DFT results

tetragonal V2Sn (101) surface (I4/mmm), slab thickness = 15.2 Å
functional: HSE12
computed E_gap: 0.00 eV

monoclinic ordered InSe0.75S0.25 (Pm), atomically thin sheet, thickness of 2 layers
functional: r2SCAN+rVV10
remark: doubtful
electron affinity: 4.42 eV

hexagonal Be2Hf (11-20) surface (P6/mmm), slab thickness = 5.7 Å
functional: DFT (LDA)
work function: 4.47 eV

tetragonal ordered SrSe0.8Te0.2 (001) surface (I4/m), slab thickness = 12.6 Å
functional: hybrid DFT (HSE06)
electron affinity: 2.04 eV

rhombohedral CaMgSc4O8 (R3m), silver dopant on a calcium site, site fraction 1/4
functional: DFT (r2SCAN)
total spin magnetic moment of the cell: 1 μ_B
maximum local spin moment: 0.450 μ_B

monoclinic Ga2Al3BSb4As2 (Cm)
functional: DFT (LDA)
remark: doubtful: it includes the strain energy of another functional's geometry
enthalpy of mixing ΔH_mix from the Cm end members Ga2Al3BAs6 and Ga2Al3BSb6: 19.73 meV/atom

triclinic PdNF (P-1), oxygen dopant on a fluorine site, site fraction 1/12
functional: optPBE-vdW
density of states N(E) averaged over approximately E_F ± 0.4 eV: 0.312 states/eV per atom

Ca2Bi2O7 (Imma), Ti substituting for Bi (site 2 of 2), 1 in 8
functional: DFT (r2SCAN)
substitution energy E_sub: -5.75 eV

D022 NbPd3, scandium dopant on a palladium site (site 1 of 2), site fraction 1/27
functional: optPBE-vdW
remark: doubtful: it includes the strain energy of another functional's geometry
substitution energy E_sub: 0.11 eV

trigonal La2Pt3NiIn2 (11-20) surface (P3m1), slab thickness = 4.6 Å
functional: DFT (r2SCAN)
density of states N(E) averaged over approximately E_F ± 0.2 eV: 0.519 states/eV per atom

MnFe5Sn2 (Amm2)
functional: PET-OMat-S (machine-learned potential)
G_Hill: 60.52 GPa
Hill-averaged Young's modulus: 152.7 GPa
Γ-point frequency of the computational cell's topmost phonon branch: 272.7 cm-1
enthalpy of mixing ΔH_mix from the P63/mmc end members Mn3Sn and Fe3Sn: 3.327 meV/atom
Poisson's ratio ν_H in the Hill approximation: 0.262
longitudinal acoustic velocity (polycrystalline average): 4.708 km s⁻¹

Ca2PdCuP2 (P-6m2), Mg substituting for Ca, 1 in 18
functional: DFT (PBEsol)
remark: doubtful
substitution energy E_sub: 1.61 eV

InGa3Se3S, neutral selenium-site vacancy (next to 1 Ga and 2 In) in a sheet, simulation box of 32 atoms
functional: DFT (PBEsol)
remark: doubtful
electron affinity: 4.23 eV

trigonal Y3Ni2AuIn3 (P31m), neutral oxygen in an interstitial position, simulation box of 27 atoms
functional: r2SCAN+rVV10
density of states N(E) averaged over approximately E_F ± 0.4 eV: 0.547 states/eV per atom

Sr3V2O8 (R-3m), Br substituting for O (2-fold site), 1 in 16
functional: DFT (r2SCAN)
remark: doubtful: the cell's symmetry or starting geometry may have kept it from a lower structure
mean dopant–nearest-neighbour distance: 2.341 Å

rhombohedral K2SrBe2F8 (R-3m), magnesium dopant on a beryllium site, site fraction 1/8
functional: hybrid DFT (HSE06)
substitution energy E_sub: 0.57 eV

orthorhombic CaTeO4 (calcium tellurate) (Pbcn), sulfur dopant on an oxygen site (next to 2 Te), site fraction 1/32
functional: hybrid DFT (HSE06)
lattice parameter a: 5.278 Å
unit-cell edge length b: 12.79 Å
c: 5.027 Å
average distance from the impurity site to the 2 nearest atoms: 2.378 Å
change in average atomic volume: 1.970 %

ZnGa2O4 (Imma)
functional: hybrid DFT (HSE06)
computed largest energy gap near the Fermi level: 3.379 eV
computed E_LUMO − E_HOMO: 3.379 eV

tetragonal ScB4 (100) surface (P4/mbm), slab thickness = 13.8 Å
functional: DFT (r2SCAN)
computed E_gap: 0.00 eV

tetragonal TiTa8 (110) surface (I4/mmm), slab thickness = 13.9 Å
functional: r2SCAN+SOC
work function: 4.88 eV

monoclinic AuCuS4 (P2/c)
functional: hybrid DFT (HSE06)
computed E_gap: 0.89 eV

cubic Rh2NiGe (Fm-3m)
functional: PBEsol+DMFT
computed E_gap: 0.00 eV

hexagonal NbCo (P6_3/mmc)
functional: DFT (LDA)
density of states N(E) averaged over approximately E_F ± 0.4 eV: 1.216 states/eV per atom

tetragonal Mn4CoNi15 (P4/mmm)
functional: r2SCAN+rVV10
remark: doubtful: it includes the strain energy of another functional's geometry
ΔE_f: -0.18 eV per atom